TaPt₂Ni (space group #119) was studied in PBEsol, where its phonon-limited resistivity at 300 K equals 12 μΩ cm.

TaPdGe₂ (space group #129) (with the lattice vectors of TaCuGe₂) was studied in r2SCAN, where its phonon-limited resistivity at 300 K equals 49 μΩ cm.

Within PBEsol, Pd₂AgAl (space group #123) is found to have a phonon-limited resistivity at 300 K of 4 μΩ cm.

V6C3N2 (space group C2/m) (on the lattice of Ti6C3N2) was studied in r2SCAN, where its phonon-limited resistivity at 300 K equals 49 μΩ cm.

YNiGa₂ (space group #166) (with the lattice vectors of YNiSi₂) was studied in PBEsol, where its phonon-limited resistivity at 300 K equals 20 μΩ cm.

BaMg2AgAu (space group I4mm) was studied in PBEsol, where its phonon-limited resistivity at 300 K equals 14 μΩ cm.

β-WP₂ ([010]–[100] shear strain: +2.25%) was studied in r2SCAN, where its phonon-limited resistivity at 300 K equals 34 μΩ cm.

BaLaPd2 (space group P4/mmm) was studied in r2SCAN, where its phonon-limited resistivity at 300 K equals 27 μΩ cm.

Within r2SCAN, HfNiTi₂Si₄ (space group #6) is found to have a phonon-limited resistivity at 300 K of 85 μΩ cm.

Within r2SCAN, LaAuGa3 (space group I4mm) is found to have a phonon-limited resistivity at 300 K of 22 μΩ cm.

When unstrained Pt (Fm-3m) is measured, the resistivity is 10.6 μΩ cm (wire). face-centered cubic Pt ([111] axis strained by +3%, remaining dimensions unchanged) was studied in r2SCAN, where its phonon-limited resistivity at 300 K equals 13 μΩ cm.

Within PBEsol, YRhZn (space group #63) is found to have a phonon-limited resistivity at 300 K of 22 μΩ cm.